Computed values

HSE06 gives the point defect Ta(Ti) in anatase (titanium(IV) oxide) a Ta–O nearest-neighbour bond length for charge +1 of 1.95 angstrom and an off-centre displacement of the Ta atom at charge +1 of 0.00 angstrom.
transition-state theory on optB88-vdW//r²SCAN+rVV10 predicts that the reaction [C5H4N]* + Ru(EtCp)(dmpd) → dmpd* + [C5H4N]Ru(EtCp)* (Ru(EtCp)(dmpd) = (2,4-dimethylpentadienyl)(ethylcyclopentadienyl)ruthenium) at a full inhibitor layer of pyridine (bound by pyridine → C5H4N* + ½ H2; 4.5 per nm²), less one molecule per cell, on pristine (100) surface of TiN (1.78 nm² cell, gas at 10 Pa) (remark: not checked against measurements; a structure isn't fully relaxed; from a constrained structure, not a true saddle; its electronic state is in doubt; the final products' energy is unknown; with estimated vibrations) has a base-10 logarithm of the per-site net rate in s⁻¹ at 150 °C, assuming no competing reactions of -72.2, a base-10 logarithm of the per-site net rate in s⁻¹ at 250 °C, assuming no competing reactions of -58.7 and a base-10 logarithm of the per-site net rate in s⁻¹ at 350 °C, assuming no competing reactions of -49.5.